RhTi on amorphous HfO2 by r²SCAN with HSE06 band edges (remark: a learned potential made the glass; doubtful) => φ$_{Bp}$ 4.07 eV
Sc$_3$Mo electrode on HfO$_2$ by r²SCAN with HSE06 band edges (remark: a learned potential made the glass; doubtful) => φ$_{Bp}$ 4.54 eV
Bi$_2$Se$_3$ monolayer contacted by TiN(100) by r²SCAN+rVV10 with HSE06 band edges (remark: this method failed a lab check: a barrier's change between two contacts, against spectra) => φ$_{Bp}$ 1.96 eV
amorphous Y0.6B0.4O1.5 on 4H-SiC by r²SCAN with hybrid band edges (remark: a learned potential made the glass) => hole injection barrier 2.40 eV